First-principles data

| Crystal | Symmetry | Case | Functional | Remark | E_form [eV] |
|---|---|---|---|---|---|
| Rb₂K₃Ba₃ intermetallic | Pmma, #51 | neutral Ba-on-K antisite (next to 3 Ba, 7 K and 4 Rb), relative to the pure elements, supercell of 32 atoms | PBE+D3 | doubtful: it includes the strain energy of another functional's geometry | 0.16 |
| Cl2 Cr1 H12 I1 N4 | C2/m, #12 | neutral N-on-Cl antisite, relative to the pure elements, supercell of 40 atoms | DFT-PBEsol | - | 2.56 |